| Crystal | Symmetry | Method | Mean phonon frequency ⟨ω⟩ for C atoms [1/cm] | Mean phonon frequency ⟨ω⟩ for H atoms [1/cm] | Mean phonon frequency ⟨ω⟩ for B atoms [1/cm] | Mean phonon frequency ⟨ω⟩ for O atoms [1/cm] | Mean phonon frequency ⟨ω⟩ for F atoms [1/cm] |
|---|---|---|---|---|---|---|---|
| C₇H₆BFO₃ | P1̄, #2 | r2SCAN+rVV10 | 863 | 1674 | 885 | 481 | 351 |